Computed values

| formula | symmetry | system | method | result |
|---|---|---|---|---|
| tetragonal indium tin selenide In2SnSe | I-42d, tetragonal | - | r²SCAN+rVV10 | V/N 33 Å3/atom |
| trigonal titanium molybdenum arsenide TiMoAs2 | P-3m1, trigonal | - | r2SCAN | compression modulus 153 GPa |
| rhombohedral sodium indium sulfide NaInS2 | R-3m, rhombohedral | - | perturbation theory (r²SCAN) | ε_∞ (AMSET input) 5.4 |
| wolframite-type MgWO4 | - | - | r2SCAN | r2SCAN Boltzmann-transport lattice thermal conductivity κ_l along the best-conducting direction at 300 K 10.29 W/mK |
| tetragonal Co5Si2B | I4/mcm, tetragonal | (101) surface | r2SCAN | surface energy 2.1 J/m² |
| monoclinic GeTa2O6 | C2/c, monoclinic | - | r²SCAN+rVV10 | V/N 12 Å3/atom |
| AlB2-type MgB2 | P6/mmm | (10-11) surface | r2SCAN | work function Φ 3.5 eV |
| delafossite YCuO2 | R-3m | - | Boltzmann equation in r²SCAN | off-diagonal share of the lattice thermal conductivity at 300 K from r2SCAN Boltzmann transport 0.47 %; κ_L anisotropy (max/min) at 300 K from the r²SCAN phonon BTE 1.39; lattice thermal conductivity along the least conductive direction at 300 K (BTE, r2SCAN) 18.17 W/mK; r2SCAN BTE mode-averaged phonon linewidth normalized by frequency at 300 K 1.76 %; lattice thermal conductivity (κ_xx + κ_yy + κ_zz)/3 at 300 K in r2SCAN 20.5 W/mK |